First-principles data

Cs3Mn2O4 (P2_1/c, monoclinic) | r2SCAN+U | electrons per atom (filled shells, Cs 5p) 5.9 | band centre from the valence band top (filled shells, Cs 5p) -9.05 eV | electrons per atom (filled shells, Mn 3d) 5.1 | band centre from the valence band top (filled shells, Mn 3d) -3.17 eV | electrons per atom (filled shells, O 2p) 5.2 | band centre from the valence band top (filled shells, O 2p) -2.89 eV
Ta3NbCo2 (Fmm2) | DFT-r2SCAN | electrons per atom (filled shells, Ta 5d) 4.0 | band centre from the Fermi level (filled shells, Ta 5d) -2.23 eV | electrons per atom (filled shells, Nb 4d) 4.3 | band centre from the Fermi level (filled shells, Nb 4d) -2.22 eV | electrons per atom (filled shells, Co 3d) 7.8 | band centre from the Fermi level (filled shells, Co 3d) -2.17 eV
C8H8Cl2N2 (P21/c) | r2SCAN+rVV10 | electrons per atom (filled shells, C 2p) 2.7 | band centre from the valence band top (filled shells, C 2p) -4.70 eV | electrons per atom (filled shells, H 1s) 0.6 | band centre from the valence band top (filled shells, H 1s) -5.80 eV | electrons per atom (filled shells, N 2p) 3.6 | band centre from the valence band top (filled shells, N 2p) -6.34 eV
C32H30Fe2N4O2 (P-1) | r2SCAN+rVV10 | electrons per atom (filled shells, C 2p) 2.8 | band centre from the valence band top (filled shells, C 2p) -5.50 eV | electrons per atom (filled shells, O 2p) 4.6 | band centre from the valence band top (filled shells, O 2p) -4.30 eV
LiTlPdO4 (Imma, orthorhombic) | DFT-r2SCAN | electrons per atom (filled shells, Tl 6s) 0.8 | band centre from the valence band top (filled shells, Tl 6s) -5.24 eV | electrons per atom (filled shells, Tl 6p) 0.7 | band centre from the valence band top (filled shells, Tl 6p) -3.47 eV | electrons per atom (filled shells, Pd 4d) 7.9 | band centre from the valence band top (filled shells, Pd 4d) -3.86 eV
YAg8Ga4 (I4/mmm, tetragonal) | DFT-r2SCAN | electrons per atom (filled shells, Ga 4p) 2.7 | band centre from the Fermi level (filled shells, Ga 4p) -3.65 eV
Ba3Pd9Sn2 (Immm, orthorhombic) | DFT-r2SCAN | electrons per atom (filled shells, Ba 5p) 6.0 | band centre from the Fermi level (filled shells, Ba 5p) -13.70 eV | electrons per atom (filled shells, Pd 4d) 9.5 | band centre from the Fermi level (filled shells, Pd 4d) -2.65 eV | electrons per atom (filled shells, Sn 5s) 1.5 | band centre from the Fermi level (filled shells, Sn 5s) -7.79 eV
RbYTe2 (P63/mmc) | r2SCAN+rVV10 | electrons per atom (filled shells, Rb 4p) 6.0 | band centre from the valence band top (filled shells, Rb 4p) -11.20 eV | electrons per atom (filled shells, Y 4d) 1.8 | electrons per atom (filled shells, Te 5s) 1.7 | band centre from the valence band top (filled shells, Te 5s) -10.01 eV | electrons per atom (filled shells, Te 5p) 4.9
Cs2KPtO2 (Pnnm) | r2SCAN+rVV10 | electrons per atom (filled shells, Cs 5p) 5.9 | band centre from the valence band top (filled shells, Cs 5p) -9.81 eV | electrons per atom (filled shells, K 3p) 5.9 | band centre from the valence band top (filled shells, K 3p) -14.99 eV | electrons per atom (filled shells, Pt 5d) 8.6 | band centre from the valence band top (filled shells, Pt 5d) -2.64 eV
C4H5CuN2S3 (P2_1/c, monoclinic) | r2SCAN+rVV10 | electrons per atom (filled shells, Cu 3d) 9.7 | band centre from the valence band top (filled shells, Cu 3d) -1.48 eV | electrons per atom (filled shells, C 2p) 2.4 | band centre from the valence band top (filled shells, C 2p) -6.32 eV | electrons per atom (filled shells, N 2p) 3.6 | band centre from the valence band top (filled shells, N 2p) -5.84 eV
Ti2TaAuC (P4/mmm, tetragonal) | DFT-r2SCAN | electrons per atom (filled shells, C 2p) 3.4 | band centre from the Fermi level (filled shells, C 2p) -4.08 eV
Fr2YAgCl6 (Fm-3m) | r2SCAN+rVV10 | electrons per atom (filled shells, Ag 4d) 9.9 | band centre from the valence band top (filled shells, Ag 4d) -1.43 eV | electrons per atom (filled shells, Y 4d) 1.7 | electrons per atom (filled shells, Cl 3p) 5.6 | band centre from the valence band top (filled shells, Cl 3p) -2.18 eV